- Cr12As24H [Pm], no spin: r²SCAN ρ 7.32 g/cc, crystal binding energy relative to isolated atoms 3.04 eV/atom, Fermi-level density of states 0.383 per eV per atom